DFT results

According to DFT (r2SCAN), the strontium aluminum germanide SrAlGe (P-6m2) has an interband ε2 (0.5 eV) of 0.00, an interband ε2 (0.75 eV) of 0.85, an interband ε2 (1 eV) of 20, an interband ε2 (1.25 eV) of 10, an interband ε2 (1.5 eV) of 5.9 and an interband ε2 (2 eV) of 6.7.
According to DFT (r2SCAN), Mo2Mn3Fe intermetallic (P63/mmc) has a quadrupole coupling size (Mn) of 17.0 MHz, a highest NQR line (Mn) of 5.11 MHz, a field gradient Vzz (Fe) of -3.85 ×10²¹ V/m² and a field gradient's asymmetry (Fe) of 0.27.
At the DFT (r2SCAN) level, Sc4Ru2CuIn intermetallic (R-3m) shows a permittivity at 633 nm (ε1) of 4.7 and a permittivity at 633 nm (ε2) of 13.
At the DFT (r2SCAN) level, Hf8In2C3N3 (P-3m1) shows a field gradient Vzz (In) of -23.3 ×10²¹ V/m², a field gradient's asymmetry (In) of 0.00, a quadrupole coupling size (In) of 434 MHz and a highest NQR line (In) of 72.4 MHz.
According to DFT (r2SCAN), Y3ScZn2 intermetallic (Pmc21) has an elastic constant (C44) of 32.6 GPa, an elastic constant (C55) of 44.8 GPa and an elastic constant (C66) of 36.8 GPa.
According to DFT (r2SCAN), TiPt5 intermetallic (Cmmm) has a formation energy of -0.66 eV/atom.
At the DFT (r2SCAN) level, LaAg2 intermetallic (Imma) shows a plasma frequency of 3.84 eV, a rms Fermi velocity of 4.13 ×10⁵ m/s, a resistivity times mean free path of 15.2 ×10⁻¹⁶ Ω m², a lowest plasma frequency of 3.37 eV, a highest plasma frequency of 4.30 eV and a resistivity times mean free path along best axis of 12.9 ×10⁻¹⁶ Ω m².
At the DFT (r2SCAN) level, NaCuZrTeSe2 (Cmcm) shows an absorption of a small sphere in water (400 to 700 nm) of 15 μm²/μm³ and an absorption of a small sphere in water (700 to 1350 nm) of 1.5 μm²/μm³.
According to r²SCAN+U+rVV10 shifted to the HSE06 gap, the thallium bismuth vanadium iodide TlBiVI6 (P312) has a refractive index at 589 nm (across c) of 2.57 and a refractive index at 589 nm (along c) of 2.50.
At the DFT (r2SCAN) level, the lanthanum cobalt gallium carbide La2CoGaC (P4/mmm) shows a mean Bader charge (La) of 1.41 e, a mean Bader charge (Co) of -0.07 e, a mean Bader charge (Ga) of -1.22 e and a mean Bader charge (C) of -1.53 e.
At the hybrid DFT (HSE06) level, the barium iron platinum oxide Ba3Fe2PtO9 (P63mc) shows a calculated least direct gap of 0.95 eV.
According to DFT (r2SCAN), Y6Mg2C (C2/m) has a formation energy of -0.19 eV/atom.